Calculated properties

With LAK + Boltzmann transport, we obtain for hcp Ru(10-10) with 4.3 Cl atoms per nm², deposited at random and annealed (mean of 2 samples, cut with its top layer 0.78 Å above the next, 92 Å² surface cell) (remark: the same calculation in r2SCAN missed its lab check) a surface diffuseness 1 − p (0 = fully specular) of 0.730, a thickness-normalized surface resistivity contribution, Δρ·t per surface, thick film, current-direction average of 4.93 μΩ cm nm, a thickness-normalised excess resistivity Δρ·d for one surface of a thick film, current in the [1-210] direction of 6.32 μΩ cm nm and a thickness-normalised excess resistivity Δρ·d for one surface of a thick film, current in the [0001] direction of 3.54 μΩ cm nm.
Calculations on CaF2-type PtAl2(110) with a single adsorbed F atom per supercell (148 Å² surface cell) with r²SCAN + Boltzmann transport (remark: this method missed its lab check on pure metals) yield a surface diffuseness 1 − p (0 = fully specular) of 0.459, a thickness-normalized surface resistivity contribution, Δρ·t per surface, thick film, current-direction average of 6.67 μΩ cm nm, a thickness-normalised excess resistivity Δρ·d for one surface of a thick film, current in the [1-10] direction of 5.71 μΩ cm nm, a thickness-normalised excess resistivity Δρ·d for one surface of a thick film, current in the [001] direction of 7.63 μΩ cm nm, a diffuse scattering cross-section per defect, σ_diff of 14.0 Å² and a surface-defect resistivity increase times thickness, referred to the clean surface, per 1 nm⁻² of defects of 2.04 μΩ cm nm.
Calculations on a (010) face of NiSi in the MnP structure carrying 0.25 monolayer of its constituent atoms distributed randomly over lattice sites (mean of 2 samples, 114 Å² surface cell) with PBEsol + Boltzmann transport (remark: the same calculation in r2SCAN missed its lab check on pure metals) yield a surface diffuseness 1 − p (0 = fully specular) of 0.889, a thickness-normalized surface resistivity contribution, Δρ·t per surface, thick film, current-direction average of 19.33 μΩ cm nm, a thickness-normalised excess resistivity Δρ·d for one surface of a thick film, current in the [100] direction of 14.48 μΩ cm nm and a thickness-normalised excess resistivity Δρ·d for one surface of a thick film, current in the [001] direction of 24.18 μΩ cm nm.
With r²SCAN + Boltzmann transport, we obtain for ideal flat Si-terminated IrSi(001) surface in the MnP-type phase, free of adsorbates (cut with its top layer 0.89 Å above the next (Ir) layer, primitive surface cell) (remark: this method missed its lab check on pure metals) a surface diffuseness 1 − p (0 = fully specular) of 0.679, a thickness-normalized surface resistivity contribution, Δρ·t per surface, thick film, current-direction average of 59.43 μΩ cm nm, a thickness-normalised excess resistivity Δρ·d for one surface of a thick film, current in the [010] direction of 0.19 μΩ cm nm, a thickness-normalised excess resistivity Δρ·d for one surface of a thick film, current in the [100] direction of 118.85 μΩ cm nm, a diffuse scattering fraction 1 - p before relaxation (0 for specular scattering) of 0.513 and an excess resistivity × film thickness per surface, thick-film limit, assuming completely diffuse surface scattering of 87.47 μΩ cm nm.
Calculations on the (111) surface of Al3Li in the L1_2 structure after adsorption of one H atom per simulation cell (111 Å² surface cell) with r²SCAN + Boltzmann transport (remark: this method missed its lab check on pure metals) yield a surface diffuseness 1 − p (0 = fully specular) of 0.689, a (ρ − ρ_bulk)·d per surface of a thick film of 9.97 μΩ cm nm, a diffuse scattering cross-section per defect, σ_diff of 0.4 Å² and a surface-defect resistivity increase times thickness, referred to the clean surface, per 1 nm⁻² of defects of 0.05 μΩ cm nm.
With PBEsol + Boltzmann transport, we obtain for single Cl atom adsorbed on the fcc Ir(111) surface in each periodic cell (102 Å² surface cell) (remark: the same calculation in r2SCAN missed its lab check) a surface diffuseness 1 − p (0 = fully specular) of 0.686, a (ρ − ρ_bulk)·d per surface of a thick film of 4.03 μΩ cm nm, a diffuse scattering cross-section per defect, σ_diff of 15.4 Å² and a surface-defect resistivity increase times thickness, referred to the clean surface, per 1 nm⁻² of defects of 0.91 μΩ cm nm.
Calculations on H-adsorbed RuSi(110) surface in the CsCl structure, 1 H atom per cell (96 Å² surface cell) with r²SCAN + Boltzmann transport (remark: this method missed its lab check on pure metals; a wider cell would probably scatter more) yield a surface diffuseness 1 − p (0 = fully specular) of 0.296, a thickness-normalized surface resistivity contribution, Δρ·t per surface, thick film, current-direction average of 9.72 μΩ cm nm, a thickness-normalised excess resistivity Δρ·d for one surface of a thick film, current in the [001] direction of 5.75 μΩ cm nm, a thickness-normalised excess resistivity Δρ·d for one surface of a thick film, current in the [1-10] direction of 13.84 μΩ cm nm, a diffuse scattering cross-section per defect, σ_diff of 2.1 Å² and a surface-defect resistivity increase times thickness, referred to the clean surface, per 1 nm⁻² of defects of 0.70 μΩ cm nm.
With PBEsol + Boltzmann transport, we obtain for bcc Mo(100) with one adsorbed Mo atom per cell (159 Å² surface cell) (remark: the same calculation in r2SCAN missed its lab check; the bare face reconstructs in this cell) a surface diffuseness 1 − p (0 = fully specular) of 0.715, a (ρ − ρ_bulk)·d per surface of a thick film of 8.76 μΩ cm nm, a diffuse scattering cross-section per defect, σ_diff of 14.6 Å² and a surface-defect resistivity increase times thickness, referred to the clean surface, per 1 nm⁻² of defects of 1.78 μΩ cm nm.
Calculations on face-centred cubic iridium (111) with a thin melt-quenched SiOCH cap layer (layer of 55 atoms per nm², mean of 2 samples, 102 Å² surface cell) with PBEsol + Boltzmann transport (remark: the same calculation in r2SCAN missed its lab check; a learned potential made the layer) yield a surface diffuseness 1 − p (0 = fully specular) of 0.802 and a (ρ − ρ_bulk)·d per surface of a thick film of 4.71 μΩ cm nm.
Calculations on bcc W(100) with an ordered adlayer of one H atom per primitive surface cell (primitive surface cell) with PBEsol+SOC + Boltzmann transport (remark: the same calculation in r2SCAN missed its lab check; the bare face reconstructs in a wider cell; the layer's order was imposed; the layer has no moiré or disorder to scatter from) yield a surface diffuseness 1 − p (0 = fully specular) of 0.731 and a (ρ − ρ_bulk)·d per surface of a thick film of 14.77 μΩ cm nm.
Calculations on Al-terminated θ-CuAl2(110) with 8.0 C atoms per nm², deposited at random and annealed (mean of 2 samples, cut with its top layer 1.35 Å above the next (Al) layer, termination variant 1, 163 Å² surface cell) with r²SCAN + Boltzmann transport (remark: this method missed its lab check on pure metals) yield a surface diffuseness 1 − p (0 = fully specular) of 0.897, a thickness-normalized surface resistivity contribution, Δρ·t per surface, thick film, current-direction average of 11.74 μΩ cm nm, a thickness-normalised excess resistivity Δρ·d for one surface of a thick film, current in the [001] direction of 10.67 μΩ cm nm and a thickness-normalised excess resistivity Δρ·d for one surface of a thick film, current in the [1-10] direction of 12.82 μΩ cm nm.
Calculations on I4/mmm Pt2Si(112) with one adsorbed N atom per cell (137 Å² surface cell) with PBEsol + Boltzmann transport (remark: the same calculation in r2SCAN missed its lab check on pure metals) yield a surface diffuseness 1 − p (0 = fully specular) of 0.845, a thickness-normalized surface resistivity contribution, Δρ·t per surface, thick film, current-direction average of 25.51 μΩ cm nm, a thickness-normalised excess resistivity Δρ·d for one surface of a thick film, current in the [11-1] direction of 20.38 μΩ cm nm, a thickness-normalised excess resistivity Δρ·d for one surface of a thick film, current in the [1-10] direction of 30.64 μΩ cm nm, a diffuse scattering cross-section per defect, σ_diff of 8.9 Å² and a surface-defect resistivity increase times thickness, referred to the clean surface, per 1 nm⁻² of defects of 2.68 μΩ cm nm.
Calculations on Pmmn Cu3Al(100) with one adsorbed C atom per cell (92 Å² surface cell, with the a axis shorter than b) with r²SCAN + Boltzmann transport (remark: this method missed its lab check on pure metals) yield a surface diffuseness 1 − p (0 = fully specular) of 0.547, a thickness-normalized surface resistivity contribution, Δρ·t per surface, thick film, current-direction average of 9.16 μΩ cm nm, a thickness-normalised excess resistivity Δρ·d for one surface of a thick film, current in the [001] direction of 8.30 μΩ cm nm, a thickness-normalised excess resistivity Δρ·d for one surface of a thick film, current in the [010] direction of 10.02 μΩ cm nm, a diffuse scattering cross-section per defect, σ_diff of 40.7 Å² and a surface-defect resistivity increase times thickness, referred to the clean surface, per 1 nm⁻² of defects of 6.80 μΩ cm nm.
With LAK + Boltzmann transport, we obtain for single H atom adsorbed on the fcc Rh(110) surface in each periodic cell (123 Å² surface cell) (remark: the same calculation in r2SCAN missed its lab check) a surface diffuseness 1 − p (0 = fully specular) of 0.540, a thickness-normalized surface resistivity contribution, Δρ·t per surface, thick film, current-direction average of 3.21 μΩ cm nm, a thickness-normalised excess resistivity Δρ·d for one surface of a thick film, current in the [1-10] direction of 2.58 μΩ cm nm, a thickness-normalised excess resistivity Δρ·d for one surface of a thick film, current in the [001] direction of 3.84 μΩ cm nm, a diffuse scattering cross-section per defect, σ_diff of 2.1 Å² and a surface-defect resistivity increase times thickness, referred to the clean surface, per 1 nm⁻² of defects of 0.12 μΩ cm nm.
Calculations on Nb-terminated C40 NbSi2(10-10) with a flat, clean surface (cut with its top layer 0.66 Å above the next (Si) layer, primitive surface cell) with LAK + Boltzmann transport (remark: the same calculation in r2SCAN missed its lab check on pure metals) yield a surface diffuseness 1 − p (0 = fully specular) of 0.379, a thickness-normalized surface resistivity contribution, Δρ·t per surface, thick film, current-direction average of 12.19 μΩ cm nm, a thickness-normalised excess resistivity Δρ·d for one surface of a thick film, current in the [1-210] direction of 11.97 μΩ cm nm, a thickness-normalised excess resistivity Δρ·d for one surface of a thick film, current in the [0001] direction of 12.41 μΩ cm nm, a diffuse scattering fraction 1 - p before relaxation (0 for specular scattering) of 0.421 and an excess resistivity × film thickness per surface, thick-film limit, assuming completely diffuse surface scattering of 32.14 μΩ cm nm.
With LAK + Boltzmann transport, we obtain for TiN-capped bcc Mo(100), thin cap generated by melt-quench (layer of 44 atoms per nm², mean of 2 samples, 159 Å² surface cell) (remark: the same calculation in r2SCAN missed its lab check; a learned potential made the layer; the bare face reconstructs in this cell; so thin a layer can crystallize, which makes the result depend on the cell; a lower electronic state was found but not used) a surface diffuseness 1 − p (0 = fully specular) of 0.708 and a (ρ − ρ_bulk)·d per surface of a thick film of 9.52 μΩ cm nm.
Calculations on Si-terminated fluorite CoSi2(111) with one adsorbed F atom per cell (cut with its top layer 0.77 Å above the next (Co) layer, 147 Å² surface cell) with LAK + Boltzmann transport (remark: the same calculation in r2SCAN missed its lab check on pure metals) yield a surface diffuseness 1 − p (0 = fully specular) of 0.424, a (ρ − ρ_bulk)·d per surface of a thick film of 8.08 μΩ cm nm, a diffuse scattering cross-section per defect, σ_diff of 18.5 Å² and a surface-defect resistivity increase times thickness, referred to the clean surface, per 1 nm⁻² of defects of 3.53 μΩ cm nm.
Calculations on face-centred cubic iridium (100) with a thin melt-quenched TiN cap layer (layer of 44 atoms per nm², mean of 2 samples, 118 Å² surface cell) with PBEsol + Boltzmann transport (remark: the same calculation in r2SCAN missed its lab check; a learned potential made the layer; so thin a layer can crystallize, which makes the result depend on the cell) yield a surface diffuseness 1 − p (0 = fully specular) of 0.681 and a (ρ − ρ_bulk)·d per surface of a thick film of 5.00 μΩ cm nm.
With PBEsol + Boltzmann transport, we obtain for step-free, uncovered ScAl(110) surface (CsCl prototype) (128 Å² surface cell) (remark: the same calculation in r2SCAN missed its lab check on pure metals; the bare face reconstructs in this cell) a surface diffuseness 1 − p (0 = fully specular) of 0.045, a thickness-normalized surface resistivity contribution, Δρ·t per surface, thick film, current-direction average of 1.72 μΩ cm nm, a thickness-normalised excess resistivity Δρ·d for one surface of a thick film, current in the [001] direction of 0.56 μΩ cm nm, a thickness-normalised excess resistivity Δρ·d for one surface of a thick film, current in the [1-10] direction of 2.82 μΩ cm nm, a diffuse scattering fraction 1 - p before relaxation (0 for specular scattering) of 0.025 and an excess resistivity × film thickness per surface, thick-film limit, assuming completely diffuse surface scattering of 37.96 μΩ cm nm.
With LAK + Boltzmann transport, we obtain for fcc Rh(111) under a graphene monolayer (100 Å² surface cell) (remark: the same calculation in r2SCAN missed its lab check) a surface diffuseness 1 − p (0 = fully specular) of 0.675 and a (ρ − ρ_bulk)·d per surface of a thick film of 3.49 μΩ cm nm.
With LAK + Boltzmann transport, we obtain for ideal flat Si-terminated PtSi(100) surface in the MnP-type phase, free of adsorbates (cut with its top layer 0.81 Å above the next (Si) layer, primitive surface cell) (remark: the same calculation in r2SCAN missed its lab check on pure metals) a surface diffuseness 1 − p (0 = fully specular) of 0.243, a thickness-normalized surface resistivity contribution, Δρ·t per surface, thick film, current-direction average of 7.70 μΩ cm nm, a thickness-normalised excess resistivity Δρ·d for one surface of a thick film, current in the [010] direction of 12.08 μΩ cm nm, a thickness-normalised excess resistivity Δρ·d for one surface of a thick film, current in the [001] direction of 3.27 μΩ cm nm, a diffuse scattering fraction 1 - p before relaxation (0 for specular scattering) of 0.273 and an excess resistivity × film thickness per surface, thick-film limit, assuming completely diffuse surface scattering of 31.61 μΩ cm nm.
With r²SCAN + Boltzmann transport, we obtain for CsCl-type RhAl(110) with 15.9 O atoms per nm², deposited at random and annealed (mean of 2 samples, 100 Å² surface cell) (remark: this method missed its lab check on pure metals; a wider cell would probably scatter more) a surface diffuseness 1 − p (0 = fully specular) of 0.445, a thickness-normalized surface resistivity contribution, Δρ·t per surface, thick film, current-direction average of 12.60 μΩ cm nm, a thickness-normalised excess resistivity Δρ·d for one surface of a thick film, current in the [001] direction of 14.92 μΩ cm nm and a thickness-normalised excess resistivity Δρ·d for one surface of a thick film, current in the [1-10] direction of 10.33 μΩ cm nm.
Calculations on single N atom adsorbed on the fcc Al(100) surface in each periodic cell (128 Å² surface cell) with PBEsol + Boltzmann transport (remark: the same calculation in r2SCAN missed its lab check) yield a surface diffuseness 1 − p (0 = fully specular) of 0.471, a (ρ − ρ_bulk)·d per surface of a thick film of 4.99 μΩ cm nm, a diffuse scattering cross-section per defect, σ_diff of 51.3 Å² and a surface-defect resistivity increase times thickness, referred to the clean surface, per 1 nm⁻² of defects of 5.43 μΩ cm nm.
With LAK + Boltzmann transport, we obtain for Si-terminated (111) face of cubic fluorite-type NiSi2 with an isolated O adatom in each surface cell (cut with its top layer 0.78 Å above the next (Ni) layer, 151 Å² surface cell) (remark: the same calculation in r2SCAN missed its lab check on pure metals) a surface diffuseness 1 − p (0 = fully specular) of 0.532, a (ρ − ρ_bulk)·d per surface of a thick film of 16.66 μΩ cm nm, a diffuse scattering cross-section per defect, σ_diff of 3.2 Å² and a surface-defect resistivity increase times thickness, referred to the clean surface, per 1 nm⁻² of defects of 1.02 μΩ cm nm.